Simulation summary

Task: estimate the PBE result for the (110) facet of NbNO (space group I4_1md) (slab thickness = 9.7 Å).
Answer: E_vac − E_VBM 6.3 eV

Q: What does PBE give for the (11-20) surface of CdZnS2 (space group R3m) (4.0 Å film)?
A: The E_vac − E_VBM is 6.1 eV.

Task: estimate the PBE result for the (0001) facet of alpha-Ga2O3 (slab thickness = 9.0 Å).
Answer: E_vac − E_VBM 6.9 eV

Q: What does r2SCAN give for the (010) facet of MgBe3O4 (space group Cm) (slab thickness = 7.1 Å)?
A: The E_vac − E_VBM is 6.1 eV.

Task: estimate the PBEsol result for a (110) surface slab of BP (around 10 angstroms thick, outermost phosphorus swapped out for arsenic).
Answer: E_vac − E_VBM 5.2 eV

Task: estimate the HSE06@PBE result for the (100) facet of tetragonal HfO2 (slab thickness = 7.1 Å).
Answer: E_vac − E_VBM 7.0 eV

Q: What does r2SCAN give for the (001) surface of Ge2Si3 (space group C2/m) (16.1 Å film, hydrogen-capped)?
A: The E_vac − E_VBM is 4.8 eV.

Q: What does AM05 give for the (001) facet of rock-salt CdO (slab thickness = 4.7 Å)?
A: The E_vac − E_VBM is 4.9 eV.

Q: What does LDA give for the (10-10) facet of cinnabar-type HgSe (slab thickness = 9.8 Å)?
A: The E_vac − E_VBM is 5.8 eV.
Measurements on HgSe (F-43m) find an ionisation energy of 5.8 eV (photoelectric threshold).

Task: estimate the HSEsol result for the (11-20) facet of Al3InAsSb3 (space group R3m) (slab thickness = 8.7 Å).
Answer: E_vac − E_VBM 5.0 eV

Q: What does PBEsol give for the (11-20) surface of MgGeN2 (space group R3m) (4.8 Å film)?
A: The E_vac − E_VBM is 5.2 eV.

Q: What does PBE give for the (010) facet of Al2GeSiO7 (space group Cm) (slab thickness = 11.8 Å)?
A: The E_vac − E_VBM is 7.1 eV.